Computed values

Task: estimate the r2SCAN+rVV10 shifted to the HSE06 gap result for monoclinic AgNaRbSb [P2₁/m].
Answer: n(0) 2.86, high-frequency relative permittivity 8.19, real part of the complex refractive index at 589 nm 3.49, birefringence Δn at long wavelengths 0.587, Δn at 589 nm 1.034 and direct optical absorption onset E_onset at 1 μm⁻¹ 1.56 eV

Q: What does r2SCAN+rVV10 give for monoclinic Er₂PmRb₃S₆ [C2/m] (remark: 4f levels left out)?
A: The theoretical min. direct gap is 2.95 eV.

Q: What does r²SCAN give for NbAuZn4 [P6/mmm]?
A: The unscreened Drude plasma energy is 4.60 eV, the unscreened plasma energy (minimum over polarisation directions) is 3.91 eV, the lowest plasmon frequency is 14.69 eV, the solar-weighted absorptance of an optically thick sample is 49 %, the visible transmittance T_vis at a film thickness of 10 nm is 34 % and the hyperbolic bandwidth is 0.00 eV.

Task: estimate the r²SCAN result for the 193Ir Mössbauer spectrum of monoclinic In₆IrRh₅ [P2/m].
Answer: Ir Mössbauer shift δ (w.r.t. Ir metal) -1.42 mm/s

Task: estimate the r²SCAN result for orthorhombic Ge₅Ti₄W₂ [Ibam].
Answer: interband contribution to ε2 at 0.5 eV 68, interband contribution to ε2 at 0.75 eV 51, interband contribution to ε2 at 1 eV 41, interband contribution to ε2 at 1.25 eV 31, interband contribution to ε2 at 1.5 eV 25 and interband contribution to ε2 at 2 eV 20

Q: What does r²SCAN give for orthorhombic Ga₂NiPd₅ [Pbam]?
A: The EFG tensor eigenvalue Vzz for Ni is 2.98 ×10²¹ V/m², the nickel electric field gradient (EFG) asymmetry parameter is 0.34, the Ni quadrupolar coupling magnitude is 11.7 MHz, the highest Ni NQR frequency is 5.95 MHz, the EFG tensor eigenvalue Vzz for Ga is 2.25 ×10²¹ V/m² and the gallium electric field gradient (EFG) asymmetry parameter is 0.11.

Q: What does r2SCAN+rVV10 give for monoclinic Pu₂Te₆Tl₃Y [C2/m]?
A: The VBM-referenced center of mass of the occupied Pu 5f partial DOS is -0.84 eV, the Te 5s electron count per atom (filled states) is 1.6, the VBM-referenced center of mass of the occupied Te 5s partial DOS is -10.65 eV, the Te 5p electron count per atom (filled states) is 4.4 and the VBM-referenced center of mass of the occupied Te 5p partial DOS is -2.15 eV.

Task: estimate the r²SCAN result for monoclinic Cr₂Rh₈Zn [C2/m].
Answer: magnetization M 0.00 μB per atom